Computed values

- Mn2CoAl (F-43m), Au substituting for Al, 25% Au: MS0 (remark: doubtful: the run may have ended in a false, metastable or unconverged electronic or spin state) net magnetic moment of the simulation cell (spin only) 30 μ_B, largest atomic spin magnetic moment 3.557 μ_B
- InGaZnO4 (R3m), Pb dopant on an In site (Pb_In), 1/4 substitution: optPBE-vdW (remark: doubtful: the k-mesh, or the interpolation on it, may be too coarse) net magnetic moment of the simulation cell (spin only) 0.124 μ_B, largest atomic spin magnetic moment 0.032 μ_B